Computed values

Q: What does LAK on r²SCAN geometries give for an O atom (bonded to 3 In and 1 Ga; 3.97 Å from the defect) at interstitial H (charge +1; as a hydroxyl; nearest metals In at 2.5 Å, In at 2.7 Å, In at 2.7 Å, In at 2.9 Å and In at 3.0 Å) in a-InGaO (In:Ga = 3:1) (remark: such values missed their lab check; a learned potential made the glass; includes a lasting rearrangement of the glass)?
A: The quadrupole coupling C_Q of ¹⁷O is 2.02 MHz.

Task: estimate the RPBE//rev-vdW-DF2 result for the reaction Ti(Cp)* → Ti* + (Cp)* on Al-terminated γ-TiAl(110).
Answer: activation barrier from the adsorbed reactant 2.50 eV

Q: What does rev-vdW-DF2 give for the elementary step H2(ads) + O(ads) → OH(ads) + H(ads) on Ru(0001) (remark: this method missed its lab check)?
A: The activation barrier from the separately adsorbed reactants is 1.13 eV.

Q: What does RPBE ΔSCF on r²SCAN+rVV10 geometries give for a C atom (in C2H6ClSi; bonded to 3 H and Si; one of 2 alike) of reacted SiMe2Cl2 (split into C2H6ClSi (on Co) and Cl (on Co and Si)) on adsorbate-free (111) surface of CoSi2 with Si/Co/Si as its top three atomic layers (adsorbed at an areal density of 0.91/nm²) (remark: its lab check passed, but had no case like this; other products may be lower)?
A: The core-level C 1s binding energy (from the Fermi level, calibrated to one measured line) is 283.16 eV.

Q: What does DFT-r2SCAN give for an O atom (neighbours Ga at 1.81 Å (which has 4 O), Zn at 1.99 Å (4 O), In at 2.06 Å (4 O); 1.8 Å from the defect) at an O vacancy (charge +2; the missing O was bonded to 3 In and 1 Ga; nearest metals Ga at 2.1 Å, In at 2.4 Å, In at 2.4 Å, In at 2.6 Å and In at 3.1 Å) in low-density a-InGaZnO4 (ρ = 5.53 g/cm³) (remark: not checked against measurements; a learned potential made the glass; without the cell's charged background, about 0.2 eV higher per unit of positive charge; with the core hole its sign may differ)?
A: The initial-state O 1s binding-energy shift (relative to its element's mean in the defect-free film) is 0.66 eV and the initial-state O 1s binding-energy shift (relative to the same atom without the defect) is 1.05 eV.

Task: estimate the r²SCAN+rVV10 result for NO adsorbed on TiN(111) terminated by a complete O layer on the sites of the next N layer (adsorbed without dissociation, 1.08/nm²) (remark: an idealized termination; a bond of the surface opens).
Answer: deformation energy of the surface 1.66 eV, deformation energy of the adsorbate 0.04 eV, interaction energy of the deformed adsorbate and surface -2.74 eV, nonlocal dispersion term of the adsorption energy 0.01 eV, zero-point energy change on adsorption 0.04 eV and highest harmonic wavenumber of the adsorbate 1753 cm-1

Q: What does PBE0-D3(BJ)//ωB97X-D3(BJ) give for the product complex for the gas-phase ligand-exchange reaction PtF6 + AlH(CH3)2 → PtHF5 + Al(CH3)2F (S = 1) (remark: not checked against measurements; strong spin-orbit coupling is left out)?
A: The enthalpy at 298 K relative to the separated reactants is -593.9 kJ/mol.

Q: What does rev-vdW-DF2 give for a single SnS2 sheet on a polar monolayer Ga2S3 substrate of the α-In2Se3 structure type (1×1/1×1 interface, polar sheet strained to commensurability, its P toward SnS2, contact on its CN = 4 side) (remark: not checked against measurements)?
A: The valence band maximum relative to the vacuum above is -5.788 eV and the conduction band minimum relative to the vacuum above is -5.442 eV.